DFT results

The neutral point defect V_O (3-fold site) in orthorhombic Mg2SiO4 (magnesium orthosilicate) (space group Pbam, no. 55) (28-atom cell, from the pure elements) was studied in MACE-MPA-0+D3(BJ) (machine-learned potential), where its ΔEf equals 7.61 eV.

The neutral point defect In_Ga (next to 1 As and 3 Sb) in monoclinic Ga2In3Sb2As3 (space group Cm, no. 8) (30-atom cell, from the pure elements) was studied in PBE, where its ΔEf equals 0.23 eV.

Within PBEsol, the neutral point defect Ge_Sn in trigonal SnSi3C2Ge2 (space group P3m1, no. 156) (32-atom cell, from the pure elements) is found to have a ΔEf of -0.14 eV.

Within PBEsol, the neutral point defect V_Ge in tetragonal Ge (germanium) (space group I41/amd, no. 141) (under +1% of biaxial strain in the (001) plane, 32-atom cell, from the pure elements) is found to have a ΔEf of 2.58 eV. When Ge (Fd-3m) is measured, the vacancy formation energy is 192.9 kJ/mol.

The neutral point defect V_B in cubic boron phosphide (54-atom cell, P-rich) was studied in PBEsol (remark: doubtful), where its ΔEf equals 2.72 eV.

Within r2SCAN, the neutral point defect O_i in orthorhombic HfTiO4 (hafnium titanate) (space group Pmc21, no. 26) (24-atom cell, from the pure elements) is found to have a ΔEf of 0.71 eV.

The neutral point defect V_Bi in alpha-bismuth ferrite (30-atom cell, from the pure elements) was studied in PBE, where its ΔEf equals 3.58 eV.

The neutral point defect Mg_Zn in tetragonal ZnCd2MgSe4 (space group I-4, no. 82) (32-atom cell, from the pure elements) was studied in PBE, where its ΔEf equals -1.10 eV.

Within LDA, a neutral In vacancy (site 4 of 4) in In4GaP5 (space group Cm) (30-atom cell, from the pure elements) (remark: doubtful: it includes the strain energy of another functional's geometry) is found to have a ΔEf of 4.49 eV.

Within LDA, the neutral point defect Ge_C in trigonal Sn3CGe2 (space group P3m1, no. 156) (24-atom cell, from the pure elements) (remark: doubtful: it includes the strain energy of another functional's geometry) is found to have a ΔEf of -3.01 eV.

A neutral Li vacancy in Li2Mn3NbO8 (space group C2/m) (28-atom cell, from the pure elements) was studied in PBE, where its ΔEf equals 3.01 eV.

The neutral point defect C_Si (site 1 of 2) in trigonal NbSi2C3 (space group P3m1, no. 156) (24-atom cell, from the pure elements) was studied in PBEsol, where its ΔEf equals 3.67 eV.

Within PET-OMat-S+D3(BJ) (machine-learned potential), the neutral point defect V_Se in zinc-blende beryllium selenide (54-atom cell, Be-rich) is found to have a ΔEf of 3.50 eV.

The neutral point defect V_Ge in beta-germanium nitride (space group P63/m, no. 176) (28-atom cell, Ge-rich) was studied in LDA (remark: doubtful: it includes the strain energy of another functional's geometry), where its ΔEf equals 10.08 eV.

A neutral Cd vacancy (4-fold site) in Cd2PI (space group P3m1) (36-atom cell, from the pure elements) was studied in PBE (remark: doubtful), where its ΔEf equals 0.94 eV.

The neutral point defect V_B (site 1 of 4) in monoclinic CrWB8 (space group C2/m, no. 12) (30-atom cell, from the pure elements) was studied in PET-MAD-S 1.6 (machine-learned potential), where its ΔEf equals 2.25 eV.